Calculated properties

gaseous N2F2, name: difluorodiazene
functional: ωB97M-V without VV10//ωB97X-D3(BJ)
μ: 0.07 D
rotationally averaged electronic polarisability in the static limit: 3.26 Å^3

gaseous SrCl, name: strontium monochloride
functional: ωB97M-V without VV10//ωB97X-D3(BJ)
μ: 4.56 D

gaseous Cu(dmap)2, dmap: 1-dimethylamino-2-propoxide
functional: ωB97X-D3(BJ)
dipole moment μ: 0.18 D

gaseous SnMe3(NCO), name: (isocyanato)trimethyltin
functional: ωB97M-V without VV10//ωB97X-D3(BJ)
μ: 4.63 D

gaseous La(allyl)3
functional: PBE0-D3(BJ)
electric dipole moment: 1.67 D
HOMO level: -5.59 eV
calculated HOMO-LUMO energy gap: 4.50 eV
ZPE: 539.9 kJ mol⁻¹
standard molar entropy S°_m(298 K): 481 J/(mol K)
harmonic frequency of the strongest IR band: 823 1/cm

gaseous Ir(CO)2(NO), name: dicarbonyl(nitrosyl)iridium
functional: ωB97M-V without VV10//ωB97X-D3(BJ)
μ: 0.53 D

gaseous Hf(OMe)4(NH3)
functional: PBE0-D3(BJ)
electric dipole moment: 1.65 D
HOMO level: -7.09 eV
calculated HOMO-LUMO energy gap: 6.69 eV
ZPE: 533.0 kJ mol⁻¹
standard molar entropy S°_m(298 K): 596 J/(mol K)
harmonic frequency of the strongest IR band: 1169 1/cm

gaseous TeCl(NMe2)
functional: PBE0-D3(BJ)
electric dipole moment: 2.70 D
HOMO level: -6.23 eV
calculated HOMO-LUMO energy gap: 4.30 eV
ZPE: 218.5 kJ mol⁻¹
standard molar entropy S°_m(298 K): 365 J/(mol K)
harmonic frequency of the strongest IR band: 3007 1/cm

gaseous Si(NHEt)(OMe)3
functional: PBE0-D3(BJ)
electric dipole moment: 1.06 D
HOMO level: -6.85 eV
calculated HOMO-LUMO energy gap: 6.64 eV
ZPE: 557.5 kJ mol⁻¹
standard molar entropy S°_m(298 K): 513 J/(mol K)
harmonic frequency of the strongest IR band: 1150 1/cm

gaseous Ca(NEt2)2
functional: PBE0-D3(BJ)
electric dipole moment: 3.28 D
HOMO level: -4.79 eV
calculated HOMO-LUMO energy gap: 3.83 eV
ZPE: 716.5 kJ mol⁻¹
standard molar entropy S°_m(298 K): 531 J/(mol K)
harmonic frequency of the strongest IR band: 2898 1/cm

isolated system of one neutral fluorine atom and one neutral bromine atom, lowest state found, positive when the dipole vector (− to +) points toward Br
functional: scalar-relativistic r2SCAN
dipole moment at R = 0.45 Å: -0.01 D
dipole moment at R = 0.5 Å: 0.34 D
dipole moment at R = 0.6 Å: -3.91 D
dipole moment at R = 0.7 Å: -4.10 D
dipole moment at R = 0.8 Å: -3.91 D
dipole moment at R = 0.9 Å: -3.54 D

gaseous Ta(SH), name: (sulfanyl)tantalum
functional: ωB97M-V without VV10//ωB97X-D3(BJ)
remark: a ground state's spin is unsure
μ: 1.71 D

gaseous Hf(NMe2)4(NHMe2)
functional: PBE0-D3(BJ)
electric dipole moment: 3.69 D
HOMO level: -5.10 eV
calculated HOMO-LUMO energy gap: 4.69 eV
ZPE: 1102.6 kJ mol⁻¹
standard molar entropy S°_m(298 K): 708 J/(mol K)
harmonic frequency of the strongest IR band: 2947 1/cm

an isolated pair of neutral K and Mo atoms, lowest electronic state found, positive if the Mo end is positive
functional: scalar-relativistic r2SCAN
dipole moment at R = 2 Å: -5.47 D
dipole moment at R = 2.2 Å: -5.13 D
dipole moment at R = 2.4 Å: -4.67 D
dipole moment at R = 2.6 Å: -4.38 D
dipole moment at R = 2.8 Å: -4.30 D
dipole moment at R = 3 Å: -4.24 D

an isolated pair of neutral Mn and Ag atoms, lowest electronic state found, positive if the Ag end is positive
functional: scalar-relativistic r2SCAN
dipole moment at R = 0.6 Å: -1.77 D
dipole moment at R = 0.7 Å: -1.65 D
dipole moment at R = 0.8 Å: -1.75 D
dipole moment at R = 0.9 Å: -1.90 D
dipole moment at R = 1 Å: -1.93 D
dipole moment at R = 1.1 Å: -1.64 D